{"formula": "monoclinic Tl₃BiPu₂S₆", "sg": "C2/m, no. 12", "xc": "r2SCAN+rVV10", "average atomic basin volume of thallium from Bader analysis [Å^3]": 30.1, "average atomic basin volume of bismuth from Bader analysis [Å^3]": 22.0, "average atomic basin volume of plutonium from Bader analysis [Å^3]": 20.6, "average atomic basin volume of sulfur from Bader analysis [Å^3]": 28.3}
{"formula": "rhombohedral Mg₂ZnNpO₆", "sg": "R3, no. 146", "xc": "r2SCAN+U", "average atomic basin volume of magnesium from Bader analysis [Å^3]": 4.8, "average atomic basin volume of zinc from Bader analysis [Å^3]": 9.1, "average atomic basin volume of neptunium from Bader analysis [Å^3]": 13.9, "average atomic basin volume of oxygen from Bader analysis [Å^3]": 13.6}
{"formula": "cubic Co₃Ge₇", "sg": "Im3̄m, no. 229", "xc": "r2SCAN meta-GGA", "average atomic basin volume of cobalt from Bader analysis [Å^3]": 12.0, "average atomic basin volume of germanium from Bader analysis [Å^3]": 15.4}
{"formula": "hexagonal Ce₂Ni₇", "xc": "r2SCAN meta-GGA", "average atomic basin volume of cerium from Bader analysis [Å^3]": 18.1, "average atomic basin volume of nickel from Bader analysis [Å^3]": 12.7}
{"formula": "trigonal KBiTeO₆", "sg": "P312, no. 149", "xc": "r2SCAN meta-GGA", "average atomic basin volume of potassium from Bader analysis [Å^3]": 21.0, "average atomic basin volume of bismuth from Bader analysis [Å^3]": 13.2, "average atomic basin volume of tellurium from Bader analysis [Å^3]": 8.8, "average atomic basin volume of oxygen from Bader analysis [Å^3]": 17.2}
{"formula": "NbSeS", "sg": "R3m", "xc": "r2SCAN+rVV10", "average atomic basin volume of niobium from Bader analysis [Å^3]": 13.2, "average atomic basin volume of selenium from Bader analysis [Å^3]": 25.9, "average atomic basin volume of sulfur from Bader analysis [Å^3]": 23.8}
{"formula": "triclinic KBiMn₂Cl₈", "sg": "P1̄, no. 2", "xc": "r2SCAN+U+rVV10", "average atomic basin volume of potassium from Bader analysis [Å^3]": 20.5, "average atomic basin volume of bismuth from Bader analysis [Å^3]": 20.4, "average atomic basin volume of manganese from Bader analysis [Å^3]": 12.7, "average atomic basin volume of chlorine from Bader analysis [Å^3]": 31.9}
{"formula": "rhombohedral Ba₂PtSi", "sg": "R3m, no. 160", "xc": "r2SCAN+rVV10", "average atomic basin volume of barium from Bader analysis [Å^3]": 46.8, "average atomic basin volume of platinum from Bader analysis [Å^3]": 29.4, "average atomic basin volume of silicon from Bader analysis [Å^3]": 22.2}
{"formula": "tetragonal CaIrSn₅", "sg": "P4/mmm, no. 123", "xc": "r2SCAN meta-GGA", "average atomic basin volume of calcium from Bader analysis [Å^3]": 14.2, "average atomic basin volume of iridium from Bader analysis [Å^3]": 24.1, "average atomic basin volume of tin from Bader analysis [Å^3]": 26.4}
{"formula": "orthorhombic BaSnF₄", "sg": "Amm2, no. 38", "xc": "r2SCAN meta-GGA", "average atomic basin volume of barium from Bader analysis [Å^3]": 24.9, "average atomic basin volume of tin from Bader analysis [Å^3]": 22.3, "average atomic basin volume of fluorine from Bader analysis [Å^3]": 16.1}
{"formula": "rhombohedral YbOCl", "sg": "R3̄m, no. 166", "xc": "r2SCAN+rVV10", "average atomic basin volume of ytterbium from Bader analysis [Å^3]": 12.6, "average atomic basin volume of oxygen from Bader analysis [Å^3]": 13.3, "average atomic basin volume of chlorine from Bader analysis [Å^3]": 28.9}
{"formula": "Rb2Hg2Bi", "sg": "Immm", "xc": "r2SCAN+rVV10", "average atomic basin volume of rubidium from Bader analysis [Å^3]": 29.4, "average atomic basin volume of mercury from Bader analysis [Å^3]": 36.5, "average atomic basin volume of bismuth from Bader analysis [Å^3]": 49.8}
{"formula": "monoclinic SrCuSbTe₃", "sg": "P2₁/m, no. 11", "xc": "r2SCAN+rVV10", "average atomic basin volume of strontium from Bader analysis [Å^3]": 20.5, "average atomic basin volume of copper from Bader analysis [Å^3]": 15.4, "average atomic basin volume of antimony from Bader analysis [Å^3]": 24.1, "average atomic basin volume of tellurium from Bader analysis [Å^3]": 40.9}
{"formula": "NdNiIn", "sg": "P-62m", "xc": "r2SCAN meta-GGA", "average atomic basin volume of neodymium from Bader analysis [Å^3]": 20.7, "average atomic basin volume of nickel from Bader analysis [Å^3]": 19.7, "average atomic basin volume of indium from Bader analysis [Å^3]": 23.8}
{"formula": "hexagonal SrCuAu", "sg": "P6̄m2, no. 187", "xc": "r2SCAN meta-GGA", "average atomic basin volume of strontium from Bader analysis [Å^3]": 19.3, "average atomic basin volume of copper from Bader analysis [Å^3]": 20.8, "average atomic basin volume of gold from Bader analysis [Å^3]": 31.1}
{"formula": "orthorhombic NaLiCdBr₄", "sg": "Imma, no. 74", "xc": "r2SCAN+rVV10", "average atomic basin volume of sodium from Bader analysis [Å^3]": 9.0, "average atomic basin volume of lithium from Bader analysis [Å^3]": 4.0, "average atomic basin volume of cadmium from Bader analysis [Å^3]": 17.1, "average atomic basin volume of bromine from Bader analysis [Å^3]": 39.5}
{"formula": "hexagonal Ba₂Au₃In₆", "sg": "P6̄2m, no. 189", "xc": "r2SCAN meta-GGA", "average atomic basin volume of barium from Bader analysis [Å^3]": 27.6, "average atomic basin volume of gold from Bader analysis [Å^3]": 30.4, "average atomic basin volume of indium from Bader analysis [Å^3]": 25.7}
{"formula": "SbS2", "sg": "P21", "xc": "r2SCAN+rVV10", "average atomic basin volume of antimony from Bader analysis [Å^3]": 21.8, "average atomic basin volume of sulfur from Bader analysis [Å^3]": 25.2}
{"formula": "hexagonal Sc₃Zr₃In", "sg": "P6₃/m, no. 176", "xc": "r2SCAN meta-GGA", "average atomic basin volume of scandium from Bader analysis [Å^3]": 15.1, "average atomic basin volume of zirconium from Bader analysis [Å^3]": 27.5, "average atomic basin volume of indium from Bader analysis [Å^3]": 36.3}
{"formula": "monoclinic Y₅Ru₄Si₁₄", "sg": "P2₁/c, no. 14", "xc": "r2SCAN meta-GGA", "average atomic basin volume of yttrium from Bader analysis [Å^3]": 14.8, "average atomic basin volume of ruthenium from Bader analysis [Å^3]": 19.2, "average atomic basin volume of silicon from Bader analysis [Å^3]": 17.9}
{"formula": "monoclinic Na₂In₂SnSe₆", "sg": "C2/m, no. 12", "xc": "r2SCAN+rVV10", "average atomic basin volume of sodium from Bader analysis [Å^3]": 9.7, "average atomic basin volume of indium from Bader analysis [Å^3]": 16.5, "average atomic basin volume of tin from Bader analysis [Å^3]": 16.6, "average atomic basin volume of selenium from Bader analysis [Å^3]": 35.0}
{"formula": "Ba4Mn2PtO10", "sg": "Cmce", "xc": "r2SCAN+U", "average atomic basin volume of barium from Bader analysis [Å^3]": 22.7, "average atomic basin volume of manganese from Bader analysis [Å^3]": 6.8, "average atomic basin volume of platinum from Bader analysis [Å^3]": 12.1, "average atomic basin volume of oxygen from Bader analysis [Å^3]": 12.9}
{"formula": "GaPaF6", "sg": "Fm-3m", "xc": "r2SCAN meta-GGA", "average atomic basin volume of gallium from Bader analysis [Å^3]": 23.5, "average atomic basin volume of protactinium from Bader analysis [Å^3]": 16.0, "average atomic basin volume of fluorine from Bader analysis [Å^3]": 18.1}
{"formula": "cubic Sr₂NF", "sg": "Fd3̄m, no. 227", "xc": "r2SCAN meta-GGA", "average atomic basin volume of strontium from Bader analysis [Å^3]": 18.6, "average atomic basin volume of nitrogen from Bader analysis [Å^3]": 21.0, "average atomic basin volume of fluorine from Bader analysis [Å^3]": 17.2}
{"formula": "tetragonal Pd₉Sb₂Te", "sg": "P4/mmm, no. 123", "xc": "r2SCAN meta-GGA", "average atomic basin volume of palladium from Bader analysis [Å^3]": 16.0, "average atomic basin volume of antimony from Bader analysis [Å^3]": 17.0, "average atomic basin volume of tellurium from Bader analysis [Å^3]": 20.4}
{"formula": "ScPd2Sn2", "sg": "Pmmn", "xc": "r2SCAN meta-GGA", "average atomic basin volume of scandium from Bader analysis [Å^3]": 11.4, "average atomic basin volume of palladium from Bader analysis [Å^3]": 21.6, "average atomic basin volume of tin from Bader analysis [Å^3]": 23.4}
{"formula": "trigonal Zr₂Rh₁₂P₇", "sg": "P3̄, no. 147", "xc": "r2SCAN meta-GGA", "average atomic basin volume of zirconium from Bader analysis [Å^3]": 13.4, "average atomic basin volume of rhodium from Bader analysis [Å^3]": 15.0, "average atomic basin volume of phosphorus from Bader analysis [Å^3]": 12.8}
{"formula": "AlS", "sg": "C2/m", "xc": "r2SCAN+rVV10", "average atomic basin volume of aluminum from Bader analysis [Å^3]": 7.7, "average atomic basin volume of sulfur from Bader analysis [Å^3]": 33.4}
{"formula": "La5PtTe4", "sg": "I4/mmm", "xc": "r2SCAN+rVV10", "average atomic basin volume of lanthanum from Bader analysis [Å^3]": 24.3, "average atomic basin volume of platinum from Bader analysis [Å^3]": 37.9, "average atomic basin volume of tellurium from Bader analysis [Å^3]": 41.7}
{"formula": "monoclinic C₆H₂₄I₂N₄O₂", "sg": "P2₁/c, no. 14", "xc": "r2SCAN+rVV10", "average atomic basin volume of carbon from Bader analysis [Å^3]": 7.8, "average atomic basin volume of hydrogen from Bader analysis [Å^3]": 4.7, "average atomic basin volume of oxygen from Bader analysis [Å^3]": 20.0, "average atomic basin volume of nitrogen from Bader analysis [Å^3]": 12.6, "average atomic basin volume of iodine from Bader analysis [Å^3]": 52.8}
{"formula": "orthorhombic NiRu₂Al₃", "sg": "Cmmm, no. 65", "xc": "r2SCAN meta-GGA", "average atomic basin volume of nickel from Bader analysis [Å^3]": 15.7, "average atomic basin volume of ruthenium from Bader analysis [Å^3]": 22.8, "average atomic basin volume of aluminum from Bader analysis [Å^3]": 5.1}
{"formula": "AgPdSe3", "sg": "C2/m", "xc": "r2SCAN meta-GGA", "average atomic basin volume of silver from Bader analysis [Å^3]": 20.7, "average atomic basin volume of palladium from Bader analysis [Å^3]": 16.8, "average atomic basin volume of selenium from Bader analysis [Å^3]": 24.0}